Simulation summary

| formula | space group | functional | result |
|---|---|---|---|
| C11H16O8 | P21 | r²SCAN+rVV10 | ⟨V_Bader⟩(C) 7.1 Å³; ⟨V_Bader⟩(H) 4.9 Å³; ⟨V_Bader⟩(O) 15.3 Å³ |
| HoAu2Si2 | I4/mmm | r²SCAN | ⟨V_Bader⟩(Ho) 16.6 Å³; ⟨V_Bader⟩(Au) 21.6 Å³; ⟨V_Bader⟩(Si) 15.6 Å³ |